1. YMoN2I2 (P21/m): r2SCAN+D4 (remark: the magnetic order is undecided) magnetic moment per atom 0.0 Bohr magnetons per atom
2. orthorhombic MnAlSi (Fdd2, #43): r2SCAN meta-GGA magnetic moment per atom 0.0 Bohr magnetons per atom
3. hexagonal UAuSn (P-6m2, #187): r2SCAN meta-GGA magnetic moment per atom 0.0 Bohr magnetons per atom
4. monoclinic Zr9O (C2/m, #12): GGA-PBEsol magnetic moment per atom 0.0 Bohr magnetons per atom
5. monoclinic V2O2F (C2/c, #15): r2SCAN meta-GGA magnetic moment per atom 0.0 Bohr magnetons per atom
6. Na2Se (I41/acd): r2SCAN+rVV10 magnetic moment per atom 0.0 Bohr magnetons per atom
7. orthorhombic copper aluminum diselenide (Pmc21, #26): HSE06 hybrid DFT magnetic moment per atom 0.0 Bohr magnetons per atom
8. tetragonal GaOI (P4/nmm, #129): r2SCAN+D4 magnetic moment per atom 0.0 Bohr magnetons per atom